At the DFT (PBEsol) level, an isolated Ru adatom at the B step of Ru(0001) (triangular microfacet) whose edge row has Ti in every third site (remark: the same calculation in r2SCAN+rVV10 missed its lab check on metal adatoms; the adatom is metastable, as it's lower once it enters or rearranges the surface; functionals disagree on its spin; the added element's arrangement is assumed) shows an adsorption energy at the step foot, relative to the free atom (negative = bound) of -6.892 eV.
According to r2SCAN+rVV10, a stepped Cu(100) surface with a single Ti adatom at a close-packed step (remark: this method missed its lab check on metal adatoms) has an adsorption energy at the step foot, relative to the free atom (negative = bound) of -4.117 eV.